Calculated properties

At the PET-OMAD-S (machine-learned potential) level, Al$_{3}$SbAs$_{2}$ in P3m1 (lattice fixed to that of Ga$_{3}$SbAs$_{2}$) shows a lowest ω$_{opt}$(Γ) (< 0 if imaginary) of 51.33 1/cm.
According to PBE, SrCu$_{2}$Sb$_{2}$ in P$\bar{4}$m2 has an electronic DOS in a window of about ±0.2 eV centered on the Fermi energy of 0.399 states/eV per atom.